Calculated properties

r²SCAN gives the (1 1 6) surface plane of D022 TaPt$_{3}$ a work function of 4.80 eV.

r2SCAN, quasi-harmonic to first order predicts that yttrium oxytungstate (Y$_{2}$WO$_{6}$) (space group P2/c) has a mean linear thermal expansion at 300 K by r2SCAN of 7.4 10⁻⁶/K, a mean linear thermal expansion from 300 to 1000 K by r2SCAN of 8.6 10⁻⁶/K, a mean Grüneisen parameter at 300 K by r2SCAN of 1.39 and a thermal pressure coefficient at 300 K by r2SCAN of 3.52 MPa/K.

r²SCAN predicts that cobalt iron aluminum nitride (CoFe$_{3}$Al$_{8}$N$_{12}$) (space group P3m1) has a shear modulus of 98 GPa and a Young's modulus of 251 GPa.

r²SCAN predicts that rhodium germanide (Rh$_{5}$Ge$_{3}$) (space group Pbam) has a formation energy of -0.47 eV per atom.

r²SCAN gives Tb$_{2}$O(SeO$_{3}$)$_{2}$ (space group P4$_{2}$/ncm) a formation energy of -2.35 eV per atom.

HSE predicts that SiB$_{2}$O$_{5}$ (space group P2$_{1}$2$_{1}$2$_{1}$) has a calculated band gap of 8.36 eV.

r²SCAN gives Ta$_{9}$W intermetallic (space group Cmmm) a phonon-limited resistivity at 300 K of 18.0 μΩ cm.

HSE predicts that HgInSbTe (space group P3m1) (remark: without spin-orbit coupling) has a calculated band gap of 0.10 eV.

r²SCAN predicts that Li15MgCu8Sn8 (space group F-43m) has a shear modulus of 38 GPa and a Young's modulus of 93 GPa.

r²SCAN predicts that the (1 1 6) surface plane of beryllium palladium selenide (Be$_{2}$PdSe$_{3}$) (space group P4$_{2}$/mmc) has an ionization energy of 5.95 eV.

r2SCAN+rVV10 predicts that thallium osmium oxide (TlOs$_{3}$O$_{9}$) (space group P6/mmm) has a formation energy of -1.13 eV per atom.

r2SCAN+rVV10 predicts that α-manganese telluride has a free path beyond which half of the heat is carried at 300 K by the Boltzmann equation in r2SCAN of 6.7 nm and a share of the heat-carrying phonons' scattering that is by four-phonon collisions at 300 K by the Boltzmann equation in r2SCAN of 14.2 %.